intermetallic IrCo$_2$Pt$_3$ (space group P-3m1), Pd substituting for Pt (PdPt) (next to 3 Co, 3 Ir and 6 Pt), 8.33% Pd substitution by DFT (PBEsol) → near-Fermi-level density of states (DOS, window half-width ≈ 0.4 eV) 1.234 states/eV per atom, spin polarisation near the Fermi level -33.19 %, total magnetic moment per cell 16.86 μ_B, largest single-site spin moment (m$_{max}$) 1.859 μ_B
hafnium zirconium titanium nitride HfZr$_2$TiN$_4$ (space group P2/m), W substituting for Zr (WZr) (site 2 of 2), +1.2% biaxial strain in the (001) plane ({0001} of the parent hexagonal lattice), 12.5% W doping by DFT (PBEsol) → near-Fermi-level density of states (DOS, window half-width ≈ 0.4 eV) 0.380 states/eV per atom
hafnium niobium molybdenum nitride Hf$_2$NbMoN$_4$ (space group P-6m2), neutral Mo vacancy (VMo), supercell size: 32 atoms by DFT (PBE) → near-Fermi-level density of states (DOS, window half-width ≈ 0.4 eV) 0.395 states/eV per atom
ZrN (space group P63/mmc), under +0.8% of biaxial strain in the (0001) plane by DFT (PBEsol) → near-Fermi-level density of states (DOS, window half-width ≈ 0.4 eV) 0.257 states/eV per atom
TaNbAsP (space group Imm2), neutral Nb vacancy, 36-atom cell by DFT (PBEsol) → near-Fermi-level density of states (DOS, window half-width ≈ 0.4 eV) 0.394 states/eV per atom
Si4Ge3C (space group P-43m), In substituting for Si, 1 in 16 by SCAN → near-Fermi-level density of states (DOS, window half-width ≈ 0.4 eV) 0.150 states/eV per atom
intermetallic Ba$_2$HgBi$_2$ (space group Ibam) by PBE+D3 → near-Fermi-level density of states (DOS, window half-width ≈ 0.4 eV) 0.276 states/eV per atom
titanium molybdenum sulfide TiMo$_3$S$_8$ (space group P-6m2), neutral Mo vacancy (VMo) (site 1 of 2), supercell size: 36 atoms by PBE+D3(BJ) → near-Fermi-level density of states (DOS, window half-width ≈ 0.4 eV) 0.365 states/eV per atom